DFT results

Compound, Space group, Case, Method, Remark, ⁹³Nb Fermi contact hyperfine coupling a_iso [MHz]
monoclinic ZrO2, #14, "Nb(Zr)-F(i) associate, charge -1, spin 1/2, about C1 symmetry, nucleus: Nb with 7 O at 1.97 to 2.39 Å, part of the defect and with the most spin", PBEsol on HSE06 geometries, "transition-metal guests' couplings missed their lab check; much of the isotropic part may be the PAW potential's error; the PAW potential put a test molecule's isotropic part far off; the orbital term is left out, and may be large", -83.7